DFT results

formula  space group  case  method  remark  result
zinc-blende gallium monophosphide  No. 216  Nb dopant on a Ga site (Nb_Ga), charge +2, atom: P with 1 Nb at 2.39 Å and 3 Ga at 2.43 Å, 2.4 Å from the defect  PBEsol ΔSCF on r2SCAN geometries  such values missed their lab check, which had only other elements; one k-point can split like atoms by about 0.3 eV; less sure, as charge may have moved towards the hole  ΔE_B(P 2p) relative to the perfect crystal 0.55 eV
4H-carborundum  No. 186  complex formed by a P dopant on a Si site and a Be dopant on a Si site (P_Si–Be_Si), 4H polytype, charge -1, on the Si site with 4 C at 1.88 to 1.89 Å and the Si site with 4 C at 1.89 to 1.90 Å, atom: P with 4 C at 1.76 to 1.84 Å, part of the defect  r2SCAN ΔSCF  such values missed their lab check, which had only other elements  P 2p BE shift referenced to the phosphorus-on-silicon defect with charge +1 -0.99 eV; initial-state P 2p binding-energy shift with respect to the P_Si defect with charge +1 -0.99 eV; final-state relaxation contribution to the P 2p BE shift (reference: P on the Si sublattice at charge +1) 0.00 eV
zinc-blende indium monophosphide  -  complex formed by an In vacancy and a N dopant on a P site (V_In–N_P), charge -3, atom: P with 3 In at 2.52 to 2.53 Å, 2.2 Å from the defect  PBEsol ΔSCF on r2SCAN geometries  such values missed their lab check, which had only other elements; one k-point can split like atoms by about 0.3 eV  ΔE_B(P 2p) relative to the perfect crystal -1.11 eV
zirconium(IV) silicate  No. 141  complex formed by a P dopant on a Si site and a N dopant on an O site (P_Si–N_O), charge 0, atom: P with 1 N at 1.56 Å and 3 O at 1.57 Å, part of the defect  HSE06 ΔSCF on r2SCAN geometries  such values missed their lab check, which had only other elements  P 2p BE shift referenced to the phosphorus-on-silicon defect with charge +1 -1.40 eV